[the RPA on a reaction (on r2SCAN's orbitals, with some energies from r2SCAN+U)] Ni3(PO4)2 in R-3m, reaction: cathode_Li (remark: from its rivals): average potential for lithium uptake down to 1.5 V in the random phase approximation = 2.94 V
[the RPA on a reaction (on r2SCAN's orbitals, with some energies from r2SCAN+U)] MnAlF7 in C2221, reaction: cathode_Li (remark: from its rivals and with the correction of another form of a product): average potential for lithium uptake down to 1.5 V in the random phase approximation = 3.54 V
[the RPA on a reaction (on r2SCAN's orbitals, with some energies from r2SCAN+rVV10)] romarchite (SnO) (remark: from its rivals): average potential for lithium uptake down to 1.5 V in the random phase approximation = 1.99 V
[the RPA on a reaction (on r2SCAN's orbitals, with some energies from r2SCAN)] Ca2FeO4 in Cmce (remark: with the correction of another form of a product): average potential for lithium uptake down to 1.5 V in the random phase approximation = 2.27 V
[the RPA on a reaction (on r2SCAN's orbitals)] Sn2(PO4)Cl in Cmcm: average potential for lithium uptake down to 1.5 V in the random phase approximation = 2.60 V